Computed values

With RPBE, we obtain for Mn diffusion along the Σ19 (331)[1-10] symmetric tilt grain boundary in fcc Cu (remark: the same calculation in r2SCAN missed its lab check) an E(substitutional Mn) − E(most stable Mn state there) of 0.00 eV, a relative energy of the substitutional Mn–vacancy pair on Cu sites, referenced to the most stable Mn state there of 0.43 eV and a ΔE of the Mn interstitial or interstitialcy vs. the most stable Mn configuration there of 0.65 eV.
With RPBE, we obtain for Mn migration in bulk fcc Ir (remark: the same calculation in r2SCAN missed its lab check) an E(substitutional Mn) − E(most stable Mn state there) of 0.00 eV and a relative energy of the substitutional Mn–vacancy pair on Ir sites, referenced to the most stable Mn state there of 1.56 eV.